transition-state theory on rev-vdW-DF2//r2SCAN+rVV10 (no better than guessing on published processes) predicts that the initial uptake of RuO4 with no inhibitor on Si(100)-(2×1), with one H on each dimer atom versus amorphous SiO2 with 4.1 OH per nm² (precursor at 10 Pa) (remark: this method missed its lab check on sticking probabilities; first steps on ideal surfaces, not a film's selectivity; one patch of a glass that a learned potential made; the limits are for a further step that takes 1 s or no time; the slab has a lower form; this approach missed its lab check on selectivity; uptake on H-terminated Si may be too high) has a lower limit of log10 of the uptake rate on H-terminated Si over that on SiO2 (150 °C) of 12.2, a lower limit of log10 of the uptake rate on H-terminated Si over that on SiO2 (250 °C) of 10.7, a lower limit of log10 of the uptake rate on H-terminated Si over that on SiO2 (350 °C) of 9.6, a upper limit of log10 of the uptake rate on H-terminated Si over that on SiO2 (150 °C) of 24.7, a upper limit of log10 of the uptake rate on H-terminated Si over that on SiO2 (250 °C) of 23.1 and a upper limit of log10 of the uptake rate on H-terminated Si over that on SiO2 (350 °C) of 21.9.